{"formula": "NaLa6OsI12", "sg": "R-3, #148", "xc": "HSE06", "calculated minimum direct energy gap [eV]": 1.16, "mass density [g/cm3]": 4.87, "ΔE vs. competing phases [meV/atom]": -14}
{"formula": "CaBeP", "sg": "P6_3/mmc, #194", "xc": "r2SCAN", "total magnetic moment per atom [μB per atom]": 0.00}
{"formula": "Ba3ZnO4", "sg": "R-3c, #167", "xc": "AMSET without the carriers' screening of phonons (r²SCAN's bands fitted to HSE06's, with spin-orbit coupling)", "μe (AMSET, 900 K) [cm²/(V s)]": 2, "(S²σ)_max (n-type, T = 900 K, AMSET) [μW/(cm K²)]": 3.4, "thermoelectric power from AMSET for 10¹⁹ electrons/cm³ at 900 K [uV/K]": -469, "peak n-type ZT at 900 K with an assumed lattice thermal conductivity": 0.26, "AMSET electron mobility along the second-best axis at 900 K [cm²/(V s)]": 2, "Fröhlich scattering rate for electrons in the pristine material at 900 K [per ps]": 880.2}
{"formula": "ordered AlSb0.125P0.875", "sg": "F-43m, #216", "xc": "r2SCAN", "clamped-ion permittivity ε∞ computed with the r2SCAN functional": 7.74}
{"formula": "sulvanite Cu3NbS4", "xc": "DD-RSH-CAM with spin-orbit coupling", "calculated DD-RSH-CAM direct–fundamental gap difference Eg,dir − Eg [eV]": 0.55}
{"formula": "Ca2AlCrO5", "sg": "Ima2, #46", "xc": "r2SCAN", "bulk modulus K [GPa]": 149}
{"formula": "Y2Mn5Co12", "sg": "R-3m, #166", "xc": "r2SCAN", "mean imaginary relative permittivity ε″ due to interband transitions in the 800–2500 nm range": 43.6, "volume-normalized absorption cross-section of a small spherical particle in water, averaged over λ = 700–1350 nm [μm² per μm³]": 4.6, "volume-normalized absorption cross-section of a small spherical particle in water, averaged over λ = 400–700 nm [μm² per μm³]": 13.5}
{"formula": "CsLiZnS2", "sg": "I-4m2, #119", "xc": "DD-r²SCANH with spin-orbit coupling", "calculated E_gap [eV]": 4.74}